Simulation summary

Task: estimate the PET-OMat-S (machine-learned potential) result for Hf3ZrIr4Sb4 (P-42m).
Answer: polycrystalline shear modulus in the Voigt-Reuss-Hill approximation 60.57 GPa, modulus of elasticity (Hill average) 159.4 GPa, second-order elastic constant C11 231.2 GPa, second-order elastic constant C12 102.6 GPa, second-order elastic constant C13 101.9 GPa and second-order elastic constant C33 224.7 GPa

Q: What does hybrid DFT (HSE06) give for the (010) HfH2Se2 surface (C2/m) (d_slab = 11.4 Å)?
A: The theoretical Eg^dir is 1.867 eV.

Task: estimate the DFT (r2SCAN) result for the (010) surface of ScPdAu4 (C2/m) (12.9 Å film).
Answer: N(E) within ~0.2 eV of EF 0.415 states/eV per atom

Task: estimate the HSE12s result for a substitutional tin impurity at the indium site in Y4InS2 (P21/m) (on 1 of 4 sublattice sites).
Answer: N(E) within ~0.4 eV of EF 0.524 states/eV per atom

Q: What does PET-MAD-S 1.6 (machine-learned potential) give for Ba6SbAsCl2Br4 (I4/mmm)?
A: The average volume per atom is 42 Å3/atom.

Task: estimate the hybrid DFT (HSE06) result for Mo3CoNi2Si3 (Imm2) (remark: doubtful: it includes the strain energy of another functional's geometry).
Answer: formation energy per atom 0.1 eV per atom

Task: estimate the hybrid DFT (HSE06) result for the (110) NbCoCuIn surface (F-43m) (d_slab = 10.8 Å).
Answer: WF 4.4 eV

Q: What does rev-vdW-DF2 give for a sheet of SnGeSe3 (P-31m) (2 layers)?
A: The N(E) within ~0.2 eV of EF is 0.466 states/eV per atom.

Task: estimate the r2SCAN+D4 result for Na substituting for K in perovskite KZnF3 (Pm-3m) (1 in 8).
Answer: theoretical largest gap near EF 4.502 eV and theoretical HOMO-LUMO gap 4.502 eV

Q: What does DFT (r2SCAN) give for NiTeO4 (P-1)?
A: The maximum local spin moment is 1.677 μ_B.

Task: estimate the DFT-PBEsol result for a neutral zinc antisite on the calcium site (12-fold site) in Ca2Ag5Zn2 (P4/mmm) (36 atoms per supercell).
Answer: N(E) within ~0.4 eV of EF 0.370 states/eV per atom

Task: estimate the hybrid DFT (HSE06) result for Sr6Au9Ag3Al10Cd2 (P2) (small pair separation) (remark: doubtful: it includes the strain energy of another functional's geometry).
Answer: energy change ΔE on forming the pair from isolated defects 0.068 eV

Measurements on undoped WS2 (P63/mmc) find a band gap of 1.4 eV (indirect, bulk).
Q: What does PBE0-1/3 give for a substitutional carbon impurity at the sulfur site in 2H-WS2 (on 1 of 16 sublattice sites) (remark: doubtful)?
A: The theoretical largest gap near EF is 1.634 eV and the theoretical HOMO-LUMO gap is 1.634 eV.

Q: What does hybrid DFT (HSE06) give for a neutral indium monovacancy (next to 3 N) in In5N2PAs2 (Imm2) (30 atoms per supercell)?
A: The N(E) within ~0.4 eV of EF is 0.269 states/eV per atom.

Task: estimate the DFT-PBEsol result for the (10-10) La3Rh2NiSn3 surface (P-62m) (d_slab = 6.5 Å).
Answer: WF 2.5 eV

Q: What does HISS give for a nanosheet of CuAsO2?
A: The electron affinity (EA) is 1.7 eV.

Task: estimate the PBEsol+D3(BJ) result for Be8Se5O3 (Cm).
Answer: formation energy per atom -1.2 eV per atom

Q: What does hybrid DFT (HSE06) give for a neutral oxygen monovacancy (site 1 of 3) in BaNbP2O8 (C2/m) (36-atom cell, μi = μi(pure element)) (remark: doubtful: it includes the strain energy of another functional's geometry)?
A: The formation enthalpy is 4.5 eV.

Q: What does r2SCAN-L give for Y7Au2Te2 (Imm2)?
A: The N(E) within ~0.4 eV of EF is 0.928 states/eV per atom.

Q: What does DFT-PBEsol give for Ge substituting for P in Mg3Pb3P2TeO14 (P321) (1 in 4) (remark: doubtful: the moment doesn't fit the electron count, so bands are partly filled on this k-mesh)?
A: The M_tot per cell is 0.563 μ_B and the maximum local spin moment is 0.042 μ_B.

Task: estimate the r2SCAN+rVV10 result for Mn substituting for Ni in Ca2NiWO6 (P21/c) (1 in 4).
Answer: theoretical HOMO-LUMO gap 0.544 eV

Task: estimate the optB88-vdW result for CuAl2Ru2 (P4/m).
Answer: theoretical bandgap energy 0.0 eV

Q: What does DFT-PBEsol give for the (100) CdHg4Se3Te2 surface (Imm2) (d_slab = 4.5 Å)?
A: The theoretical Eg^dir is 1.075 eV.

Q: What does PBEsol+DMFT give for Ti4FeNi (Cmmm)?
A: The max. long-lived d moment (PM state) is 0.247 μ_B, the max. instantaneous d moment is 1.708 μ_B and the quasiparticle mass enhancement 1/Z is 1.286.